First-principles data

At the r2SCAN level, the Mn_{Ta} defect in orthorhombic tantalum(V) nitride (8f position, CN = 6 (N), average neighbour distance 2.09 Å) shows a net atomic charge of Mn from Bader analysis, defect charge state +1 of 1.75 e, a net atomic charge of Mn from Bader analysis, defect charge state -1 of 1.73 e and a net atomic charge of Mn from Bader analysis, defect charge state -2 of 1.60 e.